Simulation summary

formula	case	functional	remark	O 1s binding energy shift without final-state effects, relative to the O average in the defect-free film [eV]	initial-state O 1s core-level binding energy shift relative to the same atom in the defect-free structure [eV]
In2O3 in the amorphous phase	O atom (bonded to 4 In; 2.84 Å from the defect) at interstitial H (charge -1; as a hydroxyl; nearest metals In at 2.5 Å, In at 2.6 Å, In at 2.7 Å, In at 2.8 Å and In at 2.9 Å)	r2SCAN	not checked against measurements; a learned potential made the glass; it may ionize in a larger cell; metals trap two of the electrons, and in HSE06 such forms are almost never as stable as charge +1; includes a lasting rearrangement of the glass; without the cell's charged background, about 0.2 eV higher per unit of positive charge; with the core hole its sign may differ	-0.05	0.06